First-principles data

* Si–Si bond scission by HF2⁻ in water for the silicon model cluster SiH2(OH)–SiH2OH, explicit solvation by 3 further H2O, 1 mol dm⁻³ etchant, by an associative mechanism: ωB97M-V/C-PCM//B3LYP-D4 (remark: this method missed its lab check) reactant-complex free energy at 25 °C, referenced to the free reactants 10.4 kJ/mol, G_rel of the 1st TS (Si–F formation with 2-fold H transfer, 25 °C, separated reactants as reference) 45.2 kJ/mol, free-energy difference at 25 °C (first intermediate, an adduct, minus separated reactants) 21.2 kJ/mol, Gibbs free energy ΔG at 25 °C of the second transition state, in which the Si–Si bond breaks, referenced to infinitely separated reactants 63.2 kJ/mol, ΔG(IM2) relative to isolated reactants (bond cleaved, new group on central atom, T = 25 °C) 45.6 kJ/mol, ΔG of the product complex vs. separated reactants (25 °C) -136.3 kJ/mol
* scission of surface-bound CCH2CHCH(O)CHC into surface-bound CHCH(O)CHC and CH2C on Ru(0001): harmonic transition-state theory on RPBE//rev-vdW-DF2 log10(k_1/s⁻¹), forward step, T = 200 °C 5.2, log10(k_1/s⁻¹), forward step, T = 300 °C 6.6, log10(k_1/s⁻¹), forward step, T = 400 °C 7.6, log10 of the reverse reaction rate per site in s⁻¹ at unit coverages and 300 °C 5.8
* amorphous In-Zn oxide (In:Zn = 1:1), O atom (bonded to 3 In and 1 Zn; 3.91 Å from the defect) at interstitial H (charge +1; as a hydroxyl; nearest metals Zn at 2.4 Å, In at 2.5 Å, Zn at 2.6 Å, In at 2.7 Å and Zn at 2.7 Å): DFT (r2SCAN) (remark: such values missed their lab check; a learned potential made the glass; includes a lasting rearrangement of the glass) nuclear quadrupole coupling constant C_Q of ¹⁷O -2.03 MHz, asymmetry parameter η of the electric field gradient tensor 0.52
* the reaction SiH4* → SiH3* + H* on Si-terminated C54-TiSi2(111) precovered with 7.3 Cl per nm², 1.36 nm² cell: harmonic transition-state theory on optB88-vdW//rev-vdW-DF2 (remark: the same calculation in rev-vdW-DF2 missed its lab check on clean surfaces' barriers; the surface itself rearranges; the layer rearranges into a lower form than its reference; an adsorbed state may be short-lived; the layer has a lower arrangement that the search missed; counts from the reactant's rearranged layer; the top may be too high, as its layer is in a higher form than the reactant's; may include a further rebuilding of the surface) log10 of the reverse reaction rate per site in s⁻¹ at unit coverages and 300 °C 1.9
* ZnInGaO4 (#160), La_Ga, ordered structure, neutral defects, concentration 1 × 10²⁰ cm⁻³, directionally averaged: r2SCAN + T-matrix and Boltzmann transport (remark: this method missed its lab check; the real, disordered material conducts heat much less well; probably a little high, from the phonon mesh) relative decrease in lattice thermal conductivity κ_L at 300 K 26 %, Δ(1/κ) at 300 K 14 m K/kW
* alpha-quartz SiO2 (#154), B_Si-N_O associate, charge +1, spin 1/2, about C1 symmetry, nucleus: O with 1 B at 1.32 Å and 1 Si at 1.65 Å, 2.4 Å from the atom with the most spin: hybrid DFT (HSE06) ¹⁷O principal hyperfine coupling constant (smallest in magnitude) -6.79 MHz, intermediate-magnitude principal value of the ¹⁷O hyperfine tensor -7.19 MHz, ¹⁷O A-tensor eigenvalue of largest magnitude -12.7 MHz, core-polarization contribution to the ¹⁷O isotropic hyperfine coupling constant 1.20 MHz
* amorphous HfO2 surface with an OH density of 6.7 nm⁻², reaction O-H* + HfCp2Cl2 → O-Hf(C5H5)2Cl* + HCl (HfCp2Cl2 = dichlorobis(cyclopentadienyl)hafnium) at a full inhibitor layer of butanethiol (bound by BuSH + OH* → C4H9S* + H2O; 3.3 per nm²), 1.19 nm² supercell: ωB97M-V//r2SCAN+rVV10 (remark: not checked against measurements; from a constrained structure, not a true saddle; one patch of a glass that a learned potential made; the products lie above the transition state; the top may be a constrained point on the way into the layer) ΔE‡ relative to the separated reactants 0.65 eV, shift of the transition-state energy by the inhibitor, inhibited less uninhibited surface, each at its best site 1.27 eV
* H-terminated Si(111) (one H per surface Si atom), ordered monolayer of the alkyne C12H5F17 (Si-H* + R-C≡CH → Si-CH=CHR*, R = 1H,1H,2H,2H-perfluorodecyl), 3.13 molecules/nm², 2 per cell: r2SCAN+rVV10 on rev-vdW-DF2 geometries (remark: this kind of calculation missed its lab check; such changes were mostly too negative) ΔΦ (vacuum level shift, no band bending) 0.94 eV